DFT results

- α-cristobalite SiO2(101) with 4.9 single silanols per nm², Sb atom (in C10H28GeO2SbSi2; bonded to 2 Si and Ge) of the adsorbed product of the step O-Ge(OEt)3* + Sb(SiMe3)3 → O-Ge(OEt)2(Sb(SiMe3)2)* + SiMe3(OEt) (earlier: Ge(OEt)4 binds at O-H and loses OEt as EtOH), coverage 0.61 per nm²: r²SCAN+rVV10 (remark: the product may have lower forms) length of the shortest antimony–silicon bond 2.60 Å, Sb-Si bond length (max) 2.62 Å, Sb–Ge bond length 2.60 Å, vertical distance above the highest heavy atom of the adsorbate-free surface 3.7 Å